DFT results

crystal	system	functional	remark	result
AlF2 surface species on a RuAl(100) slab with aluminum termination	-	rev-vdW-DF2	-	net Bader charge on the adsorbate -1.09 e; work function change on adsorption (one adsorbate per 1.07 nm²) 0.56 eV; highest harmonic wavenumber of the adsorbate 407 cm-1
Ti(NMe2)4 adsorbed on amorphous Si3N4 with 4.3 NH2 and 4.3 NH per nm²	adsorbed without dissociation, 0.86/nm²	r²SCAN+rVV10	partly dissociated, with a bond stretched by over 18%; one small patch, and a learned potential made the glass; the surface is metastable, as it has a lower form; a bond of the surface opens	net Bader charge on the adsorbate -0.04 e; vacuum level shift on adsorption -0.21 eV
B2 surface species on a TaSi2(10-12) slab with silicon termination	-	rev-vdW-DF2	-	net Bader charge on the adsorbate -1.99 e; work function change on adsorption (one adsorbate per 1.53 nm²) 0.01 eV; highest harmonic wavenumber of the adsorbate 1109 cm-1
Ru(CH3C(O)CHC(CH2)O)(acac)2 adsorbed on Ru(0001)	acac: acetylacetonate	rev-vdW-DF2	close to its periodic image, so may depend on the cell's size	net Bader charge on the adsorbate -1.74 e; work function change on adsorption (one adsorbate per 1.59 nm²) -1.51 eV; highest harmonic wavenumber of the adsorbate 3097 cm-1